Q: What does DFT-r2SCAN give for indium germanide (In5Ge) [Cmmm]?
A: The formation energy is 0.1 eV per atom.

Q: What does PET-MAD-S 1.6+D3(BJ) (machine-learned potential) give for In3PAs2 [I-4m2]?
A: The shear modulus (Hill average) is 25.52 GPa, the Young's modulus (Hill average) is 67.11 GPa, the elastic constant C11 is 100.5 GPa, the elastic constant C12 is 30.57 GPa, the elastic constant C13 is 50.08 GPa and the elastic constant C33 is 81.83 GPa.

Task: estimate the DFT-r2SCAN result for MgMn2Cl6 [C2/m] (remark: not the ground state).
Answer: theoretical widest gap near the Fermi level 2.906 eV and theoretical gap between filled and empty levels 2.906 eV

Task: estimate the MACE-MPA-0 (machine-learned potential) result for zinc lead selenide (Zn3PbSe4) [Pm-3m].
Answer: shear modulus (Hill average) 31.33 GPa, Young's modulus (Hill average) 80.56 GPa, highest zone-centre vibration of the computed cell 180.8 cm⁻¹, Poisson's ratio (Hill average) 0.285, longitudinal speed of sound in a polycrystal 3.942 km/s and transverse speed of sound in a polycrystal 2.160 km/s

Q: What does vdW-DF3-opt2 give for yttrium copper silver selenide (Y2CuAgSe4) [Pm]?
A: The formation energy is -1.2 eV per atom.

Task: estimate the PBEsol+DMFT result for vanadium titanium molybdenum oxide (V2TiMoO8) [Immm].
Answer: largest lasting moment of a d shell in the paramagnet 1.890 μB and largest instantaneous moment of a d shell 2.170 μB

Q: What does DFT-r2SCAN give for fluorine-site oxygen (O_F) (site 2 of 6) in a sheet of zinc bismuth fluoride (ZnBi2F12) (2.78% O)?
A: The net spin moment of the cell is 1 μB and the largest spin moment on one atom is 0.896 μB.

Q: What does DFT-HSE06 give for the (11-20) surface of FeCo6Pd [P3m1] (6.3 Å film) (remark: doubtful: the run may have ended in a false, metastable or unconverged electronic or spin state)?
A: The density of states within about 0.2 eV of the Fermi level is 0.204 states/eV per atom and the spin polarisation near the Fermi level is -1.46 %.

Task: estimate the DFT-r2SCAN result for Sn4Te3Se [Pm-3m].
Answer: formation energy -0.3 eV per atom

Q: What does DFT-PBEsol give for a (001) slab of intermetallic Ta4Au (about 11 Å thick ({110} on the underlying cubic axes))?
A: The work function is 4.8 eV.

Task: estimate the PET-OMat-S (machine-learned potential) result for intermetallic Cu3Al4 [R-3m].
Answer: bulk modulus 102 GPa

Q: What does PBEsol+DMFT give for a neutral fluorine vacancy (V_F) (3-fold site) in strontium copper fluoride (Sr2CuF6) [Cmce] (36-atom cell)?
A: The largest lasting moment of a d shell in the paramagnet is 0.963 μB and the largest instantaneous moment of a d shell is 0.988 μB.

Task: estimate the PET-OMAD-S (machine-learned potential) result for Hf substituting for Ta in Ta3Sn [Pm-3n] (1 in 24).
Answer: substitution energy -0.1 eV

Q: What does DFT-PBEsol give for tungsten iron sulfide (W3FeS4) [P-1]?
A: The net magnetic moment is 0.4 μB per atom.

Task: estimate the HSEsol result for neutral hydrogen at an interstitial site (H_i) in In4Se3S [P3m1] (32-atom cell) (remark: doubtful).
Answer: net spin moment of the cell 0.000 μB and largest spin moment on one atom 0.000 μB

Task: estimate the DFT-r2SCAN result for As substituting for Sc in rock-salt ScS [Fm-3m] (1 in 16).
Answer: lattice constant a 5.231 Å, mean distance from the doped site to its 6 nearest neighbours 2.625 Å and change in volume per atom 1.229 %